Calculated properties

A neutral missing platinum atom (site 3 of 3) in NiPt5Fe6 (Immm) (36-atom cell) was studied in DFT (PBEsol), where its DOS near EF (about ±0.4 eV) equals 0.820 states/eV per atom, its spin polarization around the Fermi energy equals -34.90 %, its total spin magnetic moment of the cell equals 57.85 μB and its maximum spin magnetic moment on a single atom equals 2.922 μB.
A neutral Zr-on-Ag antisite in Zr2AgAl (P4/mmm) (32-atom cell) was studied in HSEsol, where its DOS near EF (about ±0.4 eV) equals 0.624 states/eV per atom.
Within AM05, a nickel dopant on a copper site (next to 4 Al and 8 Cu) in Al4Cu5 (I4/mmm) (1 in 15) is found to have a DOS near EF (about ±0.4 eV) of 0.281 states/eV per atom.
A phosphorus dopant on a selenium site (site 3 of 3) in La6GeSe5 (C2/m) (1 in 15) was studied in HSE06 hybrid DFT, where its DOS near EF (about ±0.4 eV) equals 0.362 states/eV per atom.
Within HSEsol, a hafnium dopant on an aluminum site (site 2 of 3) in Al6Fe (Cmcm) (1 in 24) is found to have a DOS near EF (about ±0.4 eV) of 0.266 states/eV per atom.
Within mBEEF, TiZr2HfSi8 (Amm2) is found to have a DOS near EF (about ±0.4 eV) of 0.273 states/eV per atom.
A vanadium dopant on an iron site in L12 Pd3Fe (1 in 8) was studied in DFT (PBEsol), where its DOS near EF (about ±0.4 eV) equals 1.044 states/eV per atom, its spin polarization around the Fermi energy equals -34.57 % and its maximum spin magnetic moment on a single atom equals 3.379 μB.
CaMg4Sn3 (P4/mmm) was studied in rev-vdW-DF2, where its DOS near EF (about ±0.4 eV) equals 0.256 states/eV per atom.
A neutral Fe vacancy in Sr2FeNiO6 (Fm-3m) (40-atom cell) was studied in r2SCAN+rVV10, where its DOS near EF (about ±0.4 eV) equals 0.488 states/eV per atom, its spin polarization around the Fermi energy equals -51.13 % and its maximum spin magnetic moment on a single atom equals 2.821 μB.
Within r2SCAN+rVV10, Fe substituting for Mo (next to 7 Mo, 6 Nb and 1 V) in NbVMo3 (C2/c) (1 in 18) is found to have a DOS near EF (about ±0.4 eV) of 0.600 states/eV per atom.
Within optB88-vdW, a neutral gold antisite on the tin site in SnCu4Au (F-43m) (24-atom cell) is found to have a DOS near EF (about ±0.4 eV) of 0.348 states/eV per atom.
Within r2SCAN meta-GGA, In substituting for Al in Cr4AlB6 (Cmmm) (1 in 4) is found to have a DOS near EF (about ±0.4 eV) of 0.467 states/eV per atom.